Calculated properties

beta-gallium sesquioxide (C2/m), V_O–F_O complex, lowest-energy structure on the migration pathway; DFT-PBEsol (remark: a rival form or path lies close; not checked against measurements); V_rel (q = +1, EF = VBM): -2.2 Å^3; charge-state +1 relaxation volume, Fermi level pinned to the conduction band edge: 5.1 Å^3
hexagonal gallium mononitride, W_Ga defect, most stable geometry for each charge state; DFT-HSE06 (remark: not checked against measurements); V_rel (q = +3, EF = VBM): 8.6 Å^3; charge-state +3 relaxation volume, Fermi level pinned to the conduction band edge: 26.9 Å^3; change in formation energy per unit tensile biaxial strain in the (001) plane for charge state +3 with the Fermi level at the valence band maximum: -261 meV/%; slope of defect formation energy vs. tensile strain, uniaxial stress along [100], charge +3, Fermi level at the valence band edge: -89 meV/%
beta-carborundum, Cᵢ defect, most stable geometry for each charge state; DD-r²SCAN (remark: not checked against measurements); V_rel (q = +2, EF = VBM): 11.2 Å^3; charge-state +2 relaxation volume, Fermi level pinned to the conduction band edge: 10.5 Å^3; biaxial strain coefficient of the defect formation energy ((001) plane, tensile positive), lowest value over all orientations, charge state +2, Fermi energy at the valence-band edge: -257 meV/%; max. slope of formation energy vs. (001) biaxial tensile strain across orientational variants of the defect, q = +2, EF = VBM: -145 meV/%; strain derivative of the defect formation energy for uniaxial stress along [110] (tensile strain positive), charge state +2, EF at the VBM, minimum over defect orientations: -136 meV/%; maximum strain derivative of the defect formation energy over orientations, uniaxial tension along [110], charge state +2, Fermi level at the VBM: -77 meV/%
wurtzite aluminium nitride, Na_Al defect, most stable geometry for each charge state; DD-r²SCAN (remark: not checked against measurements); defect relaxation volume for q = 0: 9.6 Å^3; strain derivative of the formation energy in charge state 0 under tensile biaxial strain in the (001) plane: -201 meV/%; strain sensitivity of the defect formation energy under [100] uniaxial tensile stress, signed minimum over orientations (q = 0): -73 meV/%; dE_f/dε for uniaxial stress ∥ [100] (ε > 0 in tension, q = 0, max. over orientations): -71 meV/%
monoclinic HfO2 (P21/c), Mg on Hf's site next to N on O's site, in its lowest form at each charge; DFT-r2SCAN (remark: not checked against measurements); V_rel (q = +1, EF = VBM): 3.0 Å^3; charge-state +1 relaxation volume, Fermi level pinned to the conduction band edge: 3.8 Å^3; change in formation energy per unit tensile biaxial strain in the (001) plane for charge state +1 with the Fermi level at the valence band maximum: -128 meV/%; slope of defect formation energy vs. tensile strain, uniaxial stress along [100], charge +1, Fermi level at the valence band edge: -79 meV/%
zinc-blende gallium monoarsenide (F4̄3m), Ruᵢ defect, most stable geometry for each charge state; DD-r²SCAN; defect relaxation volume for q = 0: 9.6 Å^3; strain derivative of the formation energy in charge state 0 under tensile biaxial strain in the (001) plane: -51 meV/%; formation energy change per unit tensile strain under [110] uniaxial stress, defect charge 0: -25 meV/%
sapphire (aluminum(III) oxide), V_Al–F_O complex, most stable geometry for each charge state; DFT-HSE06 (remark: not checked against measurements); defect relaxation volume for q = 0: 4.0 Å^3
InGaZnO4 (P2/m), interstitial F next to interstitial F, with its cations ordered, in its lowest form at each charge; DFT-HSE06 (remark: not checked against measurements); V_rel (q = -2, EF = VBM): 13.9 Å^3; charge-state -2 relaxation volume, Fermi level pinned to the conduction band edge: 6.5 Å^3; change in formation energy per unit tensile biaxial strain in the (001) plane for charge state -2 with the Fermi level at the valence band maximum: -443 meV/%; slope of defect formation energy vs. tensile strain, uniaxial stress along [100], charge -2, Fermi level at the valence band edge: -97 meV/%
diamond (carbon), Mg_C–As_C complex, most stable geometry for each charge state; DD-r²SCAN; V_rel (q = +1, EF = VBM): 17.1 Å^3; charge-state +1 relaxation volume, Fermi level pinned to the conduction band edge: 18.0 Å^3; change in formation energy per unit tensile biaxial strain in the (001) plane for charge state +1 with the Fermi level at the valence band maximum: -893 meV/%; strain derivative of the defect formation energy for uniaxial stress along [110] (tensile strain positive), charge state +1, EF at the VBM, minimum over defect orientations: -615 meV/%; maximum strain derivative of the defect formation energy over orientations, uniaxial tension along [110], charge state +1, Fermi level at the VBM: -269 meV/%
tetragonal rutile tin(IV) oxide, Ag_Sn defect, most stable geometry for each charge state; DFT-r2SCAN (remark: not checked against measurements); defect relaxation volume for q = 0: -0.6 Å^3
diamond cubic elemental silicon, Ag_Si defect, most stable geometry for each charge state; DFT-r2SCAN (remark: the spin is unsure); defect relaxation volume for q = 0: 4.9 Å^3; strain derivative of the formation energy in charge state 0 under tensile biaxial strain in the (001) plane: -38 meV/%; formation energy change per unit tensile strain under [110] uniaxial stress, defect charge 0: -18 meV/%
columbium (Im3̄m), Ge_Nb defect; DFT-r2SCAN (remark: the same calculation in PBEsol missed its lab check); relaxation volume: -3.9 Å^3; rate of change of formation energy with (110) in-plane biaxial tensile strain: 20 meV/%; dE_f/dε (uniaxial stress ∥ [100], tensile ε > 0): 13 meV/%
CsCl-type nickel monoaluminide, Pd_Ni defect; DFT-PBEsol (remark: not checked against measurements); relaxation volume: 5.2 Å^3; rate of change of formation energy with (001) in-plane biaxial tensile strain: -39 meV/%; dE_f/dε (uniaxial stress ∥ [100], tensile ε > 0): -12 meV/%
zinc-blende SiGe, Ir_Si defect, ordered alloy, ground-state structure in each charge state; DFT-r2SCAN (remark: not checked against measurements); defect relaxation volume for q = 0: -0.1 Å^3; min. slope of formation energy vs. (001) biaxial tensile strain across orientational variants of the defect, charge 0: -37 meV/%; biaxial strain coefficient of the defect formation energy ((001) plane, tensile positive), highest value over all orientations, charge state 0: 19 meV/%; strain sensitivity of the defect formation energy under [110] uniaxial tensile stress, signed minimum over orientations (q = 0): -58 meV/%; dE_f/dε for uniaxial stress ∥ [110] (ε > 0 in tension, q = 0, max. over orientations): 23 meV/%
bixbyite diindium trioxide, Gaᵢ defect, lowest-energy structure on the migration pathway; DFT-PBEsol (remark: a rival form or path lies close; not checked against measurements); V_rel (q = +3, EF = VBM): 22.6 Å^3; charge-state +3 relaxation volume, Fermi level pinned to the conduction band edge: 38.5 Å^3
niobium trialuminide (I4/mmm), V_Nb defect, Al3Ti-type structure; DFT-r2SCAN; ΔV_rel, 108-site supercell: -2.6 Å^3
bcc elemental tantalum, Cr_Ta defect; DFT-r2SCAN (remark: the same calculation in PBEsol missed its lab check); relaxation volume: -4.2 Å^3; rate of change of formation energy with (110) in-plane biaxial tensile strain: 50 meV/%; dE_f/dε (uniaxial stress ∥ [100], tensile ε > 0): 13 meV/%